DFT results

BiSbSe4 (C2/m) by r2SCAN+rVV10 => shear modulus μ 12 GPa, Young's modulus 32 GPa